Crystal, Symmetry, System, Theory, Result, measured
cubic SrCaSn2O6, "Fm-3m, #225", -, PBEsol, density 5.782 g/cm^3; mean nearest-neighbour (NN) spacing 2.190 Å; lattice parameter a 8.091 Å; avg. NN distance at the Sn site (6 neighbors) 2.023 Å, -
rhombohedral Ru4Ge3Pb, "R3, #146", -, PBEsol, density 11.30 g/cm^3; mean nearest-neighbour (NN) spacing 2.500 Å; lattice parameter a 6.910 Å; lattice constant c 8.838 Å; avg. NN distance at the Pb site (4 neighbors) 2.637 Å, -
trigonal HfTa3Al2C2, "P3m1, #156", -, r²SCAN, density 11.25 g/cm^3; mean nearest-neighbour (NN) spacing 2.357 Å; lattice parameter a 3.112 Å; lattice constant c 14.06 Å; avg. NN distance at the Ta site (3 neighbors) 2.185 Å, -
rhombohedral Ga4AlN2Sb3, "R3m, #160", -, PBEsol, density 5.467 g/cm^3; mean nearest-neighbour (NN) spacing 2.246 Å; lattice parameter a 3.840 Å; lattice constant c 49.89 Å; avg. NN distance at the N site (4 neighbors) 2.173 Å, -
Li3InF6, Fm-3m, -, r²SCAN, density 3.305 g/cm^3; mean nearest-neighbour (NN) spacing 2.114 Å; lattice parameter a 7.946 Å; average distance from the Li site to its first coordination shell 2.633 Å, -
B20 iron monosilicide, -, -, PBE, density 6.335 g/cm^3; mean nearest-neighbour (NN) spacing 2.275 Å; lattice parameter a 4.448 Å; avg. NN distance at the Fe site (13 neighbors) 2.544 Å, "density 6.1 g/cm³ (300 K), a = 4.49 Å (cubic)"
orthorhombic LaHfNO2, "I2_12_12_1, #24", -, r²SCAN, density 8.675 g/cm^3; mean nearest-neighbour (NN) spacing 2.175 Å; lattice parameter a 5.856 Å; unit-cell parameter b 5.864 Å; lattice constant c 8.103 Å; shortest distance between hafnium and a neighbouring atom 2.069 Å, -
orthorhombic ZrNbSi4, "Amm2, #38", -, PBEsol, density 5.298 g/cm^3; mean nearest-neighbour (NN) spacing 2.541 Å; lattice parameter a 3.625 Å; unit-cell parameter b 3.605 Å; lattice constant c 14.22 Å; avg. NN distance at the Nb site (10 neighbors) 2.709 Å, -
hexagonal LaY, "P-6m2, #187", -, LDA, density 6.046 g/cm^3; mean nearest-neighbour (NN) spacing 3.522 Å; lattice parameter a 3.552 Å; lattice constant c 5.726 Å; avg. NN distance at the La site (12 neighbors) 3.537 Å, -
tetragonal LiSbF2Br2, "P4mm, #99", -, PBE+D3(BJ), density 4.627 g/cm^3; mean nearest-neighbour (NN) spacing 2.447 Å; lattice parameter a 3.791 Å; lattice constant c 8.153 Å; avg. NN distance at the Li site (5 neighbors) 2.706 Å, -
tetragonal Cd2PtZn, "P4/mmm, #123", -, PBEsol, density 11.67 g/cm^3; mean nearest-neighbour (NN) spacing 2.818 Å; lattice constant c 5.662 Å; avg. NN distance at the Cd site (10 neighbors) 2.843 Å, -
monoclinic Hf2CrN3, "C2/m, #12", "ordered, space group Immm", PBEsol, density 11.84 g/cm^3; mean nearest-neighbour (NN) spacing 2.152 Å, -
InAlN2, Pm, -, PBEsol, density 6.730 g/cm^3; mean nearest-neighbour (NN) spacing 2.119 Å; lattice parameter a 5.366 Å; unit-cell parameter b 3.076 Å; lattice constant c 7.614 Å; lattice angle β of the conventional cell 90.06 degrees, -
trigonal Cu2ScAlO4, "P-3m1, #164", -, PBE, density 4.688 g/cm^3; mean nearest-neighbour (NN) spacing 1.902 Å; lattice parameter a 3.061 Å; lattice constant c 11.48 Å; avg. NN distance at the Sc site (6 neighbors) 2.079 Å, -
tetragonal Ag3Ni3Sn2, "P4mm, #99", -, PBEsol, density 10.04 g/cm^3; mean nearest-neighbour (NN) spacing 2.646 Å; lattice parameter a 4.015 Å; lattice constant c 7.560 Å; average distance from the Ni site to its first coordination shell 2.700 Å, -
tetrataenite (NiFe), -, -, PBEsol, density 8.837 g/cm^3; mean nearest-neighbour (NN) spacing 2.468 Å, "NiFe (tetrataenite, P4/mmm): density 8.28 g/cm³"
tetragonal CuInBi, "I4mm, #107", -, rev-vdW-DF2, density 9.326 g/cm^3; mean nearest-neighbour (NN) spacing 2.906 Å; lattice parameter a 3.265 Å; lattice constant c 12.94 Å; avg. NN distance at the Bi site (13 neighbors) 3.331 Å, -
Hf3MoN4, Cmmm, -, PBEsol, density 12.93 g/cm^3; mean nearest-neighbour (NN) spacing 2.209 Å; lattice parameter a 6.260 Å; unit-cell parameter b 8.912 Å; lattice constant c 3.165 Å; avg. NN distance at the Hf site (6 neighbors) 2.217 Å, -
cubic LuFe4P12, "Im-3, #204", -, LDA, density 5.700 g/cm^3; mean nearest-neighbour (NN) spacing 2.239 Å; lattice parameter a 7.655 Å; avg. NN distance at the Lu site (12 neighbors) 2.921 Å, a = 7.777 Å (filled skutterudite)
tetragonal strontium titanate (SrTiO3), "P4mm, #99", -, LDA, density 5.289 g/cm^3; mean nearest-neighbour (NN) spacing 2.075 Å; lattice parameter a 3.861 Å; lattice constant c 3.864 Å; shortest distance between titanium and a neighbouring atom 1.902 Å, "SrTiO3 (perovskite, Pm-3m): density 5.12 g/cm³ (from unit-cell volume)"
monoclinic HfZr2SiO8, "Cm, #8", -, r²SCAN, density 5.595 g/cm^3; mean nearest-neighbour (NN) spacing 1.916 Å; lattice parameter a 10.95 Å; unit-cell parameter b 3.922 Å; lattice constant c 7.648 Å; lattice angle β of the conventional cell 110.8 degrees, -
antiperovskite Ca3PbO, Pm-3m, -, PBEsol, density 5.147 g/cm^3; mean nearest-neighbour (NN) spacing 2.600 Å; lattice parameter a 4.803 Å; avg. NN distance at the Ca site (2 neighbors) 2.402 Å, a = 4.847 Å (antiperovskite)
orthorhombic CuTlAl, "Fmmm, #69", -, PBEsol, density 8.565 g/cm^3; mean nearest-neighbour (NN) spacing 2.671 Å; lattice parameter a 5.286 Å; unit-cell parameter b 8.530 Å; avg. NN distance at the Tl site (15 neighbors) 3.268 Å, -
hexagonal cadmium selenide (CdSe), "P6_3mc, #186", -, PBE, density 5.341 g/cm^3; mean nearest-neighbour (NN) spacing 2.683 Å; lattice parameter a 4.384 Å; lattice constant c 35.74 Å; avg. NN distance at the Cd site (4 neighbors) 2.683 Å, "CdSe (hexagonal 6mm, P63mc): density 5684 kg/m³"